| crystal | theory | remark | reaction energy (electronic) [eV] | ΔG at 200 °C with each gas at 1 bar [eV] | ΔG at 300 °C with each gas at 1 bar [eV] | ΔG at 400 °C with each gas at 1 bar [eV] |
|---|---|---|---|---|---|---|
| reaction Mo(N(CH3)2)4(g) + 8/3 AlH3(N(CH3)3)(g) → Mo(s) + 8/3 AlH2(N(CH3)2)(g) + 8/3 N(CH3)3(g) + HN(CH3)2(g) + 1/2 H2(g) + 1/6 N2(g) + 2/3 CH4(g) | RPBE//rev-vdW-DF2 | this method missed its lab check, putting depositions too far uphill | -1.64 | -4.56 | -5.14 | -5.71 |